Q: What does DFT-r2SCAN give for a (001) slab of CrSi2 (Fddd, No. 70) (10.5 Å thick layer)?
A: The maximum atom-resolved spin moment is 2.061 μ_B.

Task: estimate the PET-OMAD-S (machine-learned potential) result for a neutral selenium self-interstitial in Y5SiSe4 (I4/m, No. 87) (30-atom host supercell, chemical potentials taken from the elemental phases).
Answer: formation enthalpy 2.1 eV

Q: What does DFT-PBEsol give for Hf2Ti3Rh (R-3m, No. 166)?
A: The lattice parameter along the a axis is 5.480 Å and the lattice parameter c is 12.06 Å.

Task: estimate the rVV10 result for a neutral selenium-on-tellurium antisite (site 2 of 2) in Pt2S2SeTe (Cm, No. 8) (simulation box of 36 atoms).
Answer: electronic density of states near the Fermi level (within about 0.4 eV) 0.265 states/eV per atom